Simulation summary

## cubic Fe(110)/orthorhombic ScAlN2(110) [wurtzite (10-10)]
r2SCAN+rVV10 results
remark: this method failed a lab check: work of separation
separation work: 2.62 J m⁻²

## bcc Li(100)/A15 Cr3Si(110), lattice match 3
r2SCAN+rVV10 results
separation work: 2.32 J m⁻²
shortest interatomic distance across the interface: 2.51 Å
ΔΦ (Li relative to Cr3Si): -1.24 eV

## hexagonal Ti(0001)/trigonal SrZn2As2(0001), lattice match 2
r2SCAN+rVV10 results
remark: this method failed a lab check: work of separation
separation work: 2.56 J m⁻²

## antifluorite Rh2P(111)/monoclinic TaAs2(100)
r2SCAN+rVV10 results
separation work: 2.59 J m⁻²
shortest interatomic distance across the interface: 2.29 Å
ΔΦ (Rh2P relative to TaAs2): -0.265 eV